Simulation summary

| compound | symmetry | system | functional | result |
|---|---|---|---|---|
| CdGaSbS | R3m | - | strained cells' levels (r²SCAN, without spin-orbit coupling) | electron DP constant 4.4 eV |
| CrB-type GeY | No. 63 | - | isotropic Eliashberg theory in r²SCAN | Tc (iso. Eliashberg, r2SCAN, incl. any SOC correction) 0.0 K |
| MgGa2GeN4 | I-42m | gap: HSE06, wavelength: 532, thickness: 500 | r2SCAN | theoretical EP at the smallest direct gap 3.86 eV |
| PdSn4 | No. 68 | - | the Boltzmann equation for a metal (r²SCAN, scaled by Ziman's formula, with PBEsol's spin-orbit correction) | r2SCAN Ziman electron-phonon resistivity at 77 K, SOC-corrected where applicable 7.11 μΩ-cm |